Computed values

r2SCAN+rVV10 shifted to the HSE06 gap run on Cs2InP in No. 38 finished: n∞ = 2.88, high-frequency dielectric constant ε∞ = 8.31, index of refraction at 589 nm = 2.76, Δn (long-wavelength limit) = 0.448, birefringence (λ = 589 nm) = 1.223, optical absorption edge at 1 μm⁻¹ (direct transitions only) = 0.74 eV